First-principles data

When an isolated pair of neutral Cr and Au atoms (lowest electronic state found) is calculated with scalar-relativistic r²SCAN, the energy of the next electron configuration found above the lowest (0.7 Å apart) is 0.98 eV, the energy of the next electron configuration found above the lowest (0.8 Å apart) is 0.17 eV, the energy of the next electron configuration found above the lowest (0.9 Å apart) is 0.13 eV, the energy of the next electron configuration found above the lowest (1 Å apart) is 0.98 eV, the energy of the next electron configuration found above the lowest (1.1 Å apart) is 0.55 eV and the energy of the next electron configuration found above the lowest (1.2 Å apart) is 0.03 eV.